First-principles data

germanium (Ge), substitutional As dopant next to a substitutional B dopant, at the measured lattice, charge 0, atom: B with 3 Ge at 2.15 Å and 1 As at 2.18 Å, part of the defect / DFT (r2SCAN) / B Bader charge q (ground state) -0.17 e
gallium(III) arsenide (GaAs), substitutional B impurity at the Ga site next to a substitutional O impurity at the As site, charge -1, atom: B with 1 O at 1.31 Å and 2 As at 2.13 Å, part of the defect / DFT (r2SCAN) / B Bader charge q (ground state) 1.20 e
zinc blende boron nitride, H in an interstitial position, charge -1, atom: B with 1 H at 1.18 Å and 4 N at 1.57 to 1.98 Å, 1.2 Å from the defect / DFT (r2SCAN) / B Bader charge q (ground state) 2.10 e / Δq_Bader(B) relative to the pristine bulk -0.09 e
titanium monocarbide (TiC) in No. 225, B trapped at a vacancy of Ti, 4 C neighboring B, with off-lattice displacement of host C / DFT (r2SCAN) / net Bader charge of boron 1.73 e / B Bader volume 2.9 Å³
SiC in F-43m, B on Si's site at the coherent twin boundary on (111), a rotation twin, charge -1 / DFT (r2SCAN) / Bader charge of B at the site nearest the fault plane 1.73 e / nearest-neighbour distance of B at the site closest to the fault plane 1.768 Å / Bader charge of B far from the fault 1.74 e / nearest-neighbor distance of B far from the fault 1.768 Å
α-quartz SiO2 in P3221, B on Si's site next to Hf on Si's site, charge -1, atom: B with 4 O at 1.46 to 1.49 Å, part of the defect / DFT (r2SCAN) / B Bader charge q (ground state) 2.41 e
pristine RuAl (110) facet, B atom (in B2H4; bonded to 3 H and B, and to Ru of the surface) of reacted B2H6 (split into B2H4 (on Ru) and 2 × H (on Ru)), coverage 1.00 × 10¹⁴ cm⁻² / r²SCAN on r²SCAN+rVV10 geometries (remark: other products may be lower) / ground-state QTAIM charge of B 1.48 e / Bader charge on core-ionised B, counting the hole's positive charge -0.43 e / Bader electrons gained by the adsorbate upon core-hole creation (overestimates the charge transfer) 0.86
pristine p(2×2)-reconstructed Si(100) with buckled dimers, B atom (in C2H6B; bonded to 2 C, and to Si of the surface) of reacted BMe3 (split into C2H6B (on Si) and CH3 (on Si)), coverage 0.85 × 10¹⁴ cm⁻² / r²SCAN on r²SCAN+rVV10 geometries (remark: other products may be lower; less sure, as electrons probably drifted into a level that the hole pulls down) / Bader charge on core-ionised B, counting the hole's positive charge -0.50 e / Bader electrons gained by the adsorbate upon core-hole creation (overestimates the charge transfer) 0.79
Ir in Fm-3m, B trapped at a vacancy, B next to 5 Ir / DFT (r2SCAN) / net Bader charge of boron 0.46 e / B Bader volume 6.8 Å³
bare TiSi2 (001) substrate (C54 phase), B atom (bonded to 3 Cl, and to Si of the surface) of intact adsorbed BCl3, coverage 0.64 × 10¹⁴ cm⁻² / r²SCAN on r²SCAN+rVV10 geometries (remark: the thin slab distorts; the surface is metastable, as it has a lower form) / ground-state QTAIM charge of B 0.84 e / Bader charge on core-ionised B, counting the hole's positive charge -0.14 e / Bader electrons gained by the adsorbate upon core-hole creation (overestimates the charge transfer) 0.73